DFT results

Within PBEsol, monoclinic WZnO$_4$ (P2/c) (+1% (010) biaxial strain) is found to have an elastic strain energy of 1.544 meV/atom and an average in-plane stress (tensile positive) of 2.476 GPa.

Within PET-MAD-S 1.6 (machine-learned potential), Ir3Al (I4/mcm) (+2% biaxial strain in the (001) plane) is found to have an elastic strain energy of 15.37 meV/atom and an average in-plane stress (tensile positive) of 8.211 GPa.